First-principles data

Formula & Space group & System & Theory & Remark & Result \\
\hline
H2 adsorbed on Al-terminated Al3Ti(110) & - & - & rev-vdW-DF2 & this method missed its lab check on binding energies & ΔG$_{ads}$ (harmonic approximation, 200 °C, 10 Pa) 0.61 eV; ΔG$_{ads}$ (harmonic approximation, 300 °C, 10 Pa) 0.74 eV; ΔG$_{ads}$ (harmonic approximation, 400 °C, 10 Pa) 0.86 eV \\
F-43m SiGe containing 8.7×10²⁰ cm⁻³ of Sn_Si defects (3.7% of Si sites) & - & ordered alloy, periodic array of neutral dopants, at the undoped r2SCAN lattice, no spin-orbit coupling & LAK on r2SCAN geometries & not checked against measurements & computed host bandgap before doping 1.111 eV; computed doped-supercell band gap (filled to empty bands, sampled k-points) 1.050 eV \\
amorphous indium gallium zinc oxide (In:Ga:Zn = 1:3:2 in atomic ratio) with interstitial hydrogen & - & charge 0, with H bonded to Zn at 1.94 Å, In at 2.17 Å, and 2.21 Å from the nearest O & r²SCAN & a learned potential made the glass & net atomic charge of H from Bader analysis -0.13 e \\
ferroelectric LiNbO3 & R3c & Ge on Li's site & r2SCAN with HSE06 band edges & a further charge may be stable & maximum stable charge state, q$_{max}$ 3 e; lowest stable net charge 1 e \\
adsorbed OH on Mo(110) with preadsorbed Cl at 5.3 atoms/nm² & - & 1.12 nm² cell & rev-vdW-DF2 & this method missed its lab check on clean surfaces & reaction energy of formation from gaseous H$_2$O and gaseous H$_2$ -1.09 eV; adsorption energy difference from the bare surface (positive if weaker) 0.33 eV \\
Rh & Fm$\bar{3}$m & - & RPBE on rescaled r2SCAN geometries & not checked against measurements & area-normalized bulk ballistic conductance G$_{bal}$/A along [111] at room temperature 2.16 ×10¹⁵ S/m² \\
amorphous InGaZnO$_4$ & - & O atom (bonded to 2 In, 1 Ga and 1 Zn; 3.16 Å from the defect) at interstitial H (charge -1; as H on metal; nearest metals Zn at 1.7 Å, In at 2.1 Å, Zn at 2.9 Å, Ga at 3.0 Å and In at 3.2 Å) & LAK on r2SCAN geometries & such values missed their lab check; a learned potential made the glass; usually not the lowest form at this charge; includes a lasting rearrangement of the glass & ¹⁷O quadrupole coupling C_Q (eQV_zz/h) 3.34 MHz \\
Sc(CH3C(CH2)CH3)Cl2 adsorbed on Al/Sc-terminated Al3Sc(111) & - & - & rev-vdW-DF2 & - & shortest interfacial Sc–Al bond, adsorbate Sc to surface Al 2.75 angstrom; shortest adsorbate-surface Sc-Sc bond length 3.67 angstrom; shortest interfacial Cl–Sc bond, adsorbate Cl to surface Sc 2.65 angstrom; internal Sc-C bond length of the adsorbate 2.46 angstrom; d$_{max}$(C-C) within the adsorbate 1.50 angstrom; maximum Sc-Cl bond length within the adsorbate 2.47 angstrom \\
amorphous In-Ga-Zn oxide (In:Ga:Zn = 4:2:3) & - & In atom (neighbours O at 2.09, 2.12, 2.21, 2.23 and 2.26 Å; H at 2.04 Å; nearest metal Ga at 3.01 Å; 2.04 Å from the defect) at interstitial H (charge 0; as H on metal; nearest metals Zn at 1.8 Å, In at 2.0 Å, Zn at 3.1 Å, In at 3.1 Å and Zn at 3.1 Å) & r²SCAN & a learned potential made the glass; the structure isn't a minimum in HSE06; this form is never the stable one in HSE06 & s-projected atomic spin population (PAW sphere) -0.001 electrons; p component of the local spin magnetization in the PAW sphere 0.014 electrons; spin-up minus spin-down d occupation in the atom's PAW sphere 0.016 electrons \\
dissociative electron attachment to gas-phase BHCl$_2$ yielding BHCl⁻ + Cl & - & - & B2GP-PLYP-D3(BJ)//ωB97X-D3(BJ) & not checked against measurements & thermodynamic threshold energy at 0 K 4.61 eV \\
thermal ALD of CoSi2 on Si-terminated CoSi2(111) from Co(CH2CHCH2)(CO)3, then SiHCl3, then H2 & - & doses: 10 Pa for 2 s then 100 Pa for 10 s then 100 Pa for 10 s, with 5 s purges & a mean-field microkinetic model on optB88-vdW//rev-vdW-DF2 (worse than guessing on published processes) & this model missed its lab check; growth from the precursor alone may be false; the model has no sink for the precursor's carbon, so any that stays limits growth; saturation is unsure, as dense layers rebuild the surface; unlimited, CVD-like growth from an endless supply of gas, off the film's composition, with solid C favoured & net Co deposition per ALD cycle at 400 °C 9.4 atoms/nm²; net Si deposition per ALD cycle at 400 °C 3.0 atoms/nm² \\
hydrogen-terminated Si(110) surface & - & reaction GeH4(g) + H* → GeH3* + H2(g) (exchange with a surface group; the molecule's Ge atom gives one of its own H atoms to the leaving group, and takes the surface's) at a surface Si atom, 1.25 nm² cell & ωB97M-V//r2SCAN+rVV10 & not checked against measurements & ΔE‡ (from the adsorbed state) 2.24 eV; energy of the transition state above the separated reactants 2.05 eV; reverse barrier from the adsorbed products 2.28 eV; overall energy barrier including desorption (largest rise from any state to a later one) 2.24 eV \\
clean GaN(10$\bar{1}$0) & - & surface N atom (bonded to 3 Ga, and to Hf of the adsorbate; 0.2 Å above the adsorbate-free surface's top heavy atom) beside the adsorbed product of the step Hf(NMe2)4 → Hf(NMe2)3* + NMe2*, coverage 1.01 per nm² & PBEsol ΔSCF on r2SCAN+rVV10 geometries & its lab check passed, but had no case like this; the product may have lower forms & N 1s core-level binding energy (CLBE, from the surface's pre-adsorption vacuum level, aligned to one measured peak) 402.21 eV; E$_B$(N 1s) − E$_B$(substrate N 1s) 0.13 eV \\
gas-phase reaction Sn(iBu)4 → SnH(iBu)3 + Me2C=CH2 & - & - & transition-state theory on PBE0-D3(BJ) & not checked against measurements & log10 of the HPL rate constant k∞ in s⁻¹ at 200 °C -18.4; log10 of the HPL rate constant k∞ in s⁻¹ at 300 °C -12.8; log10 of the HPL rate constant k∞ in s⁻¹ at 400 °C -8.9 \\
non-crystalline In–Ga–Zn oxide with [In]:[Ga]:[Zn] = 1:1:4 & - & Zn atom (neighbours O at 1.95, 1.96, 1.97 and 2.01 Å; H at 1.77 Å; nearest metal Zn at 2.92 Å; 1.77 Å from the defect) at interstitial H (charge 0; as H on metal; nearest metals Zn at 1.8 Å, Zn at 2.0 Å, In at 2.4 Å, Zn at 2.6 Å and In at 3.0 Å) & LAK on r2SCAN geometries & a learned potential made the glass; the structure isn't a minimum in HSE06; this form is never the stable one in HSE06 & s-projected atomic spin population (PAW sphere) -0.013 electrons; p component of the local spin magnetization in the PAW sphere -0.012 electrons; spin-up minus spin-down d occupation in the atom's PAW sphere 0.094 electrons \\
IrH(PF$_3$)$_4$/SiH$_4$ thermal ALD process for IrSi on Si-terminated IrSi(011) (b < a < c) & - & doses: 10 Pa for 2 s then 100 Pa for 10 s, with 5 s purges & a mean-field microkinetic model on rev-vdW-DF2 (worse than guessing on published processes) & this model missed its lab check; growth from the precursor alone may be false; saturation is unsure, as dense layers rebuild the surface; no growth of IrSi, with solid SiP favoured; that may be false, as this functional puts deposition too far uphill; not yet steady & net Ir deposition per ALD cycle at 300 °C 0.012 atoms/nm²; net Si deposition per ALD cycle at 300 °C 0.020 atoms/nm² \\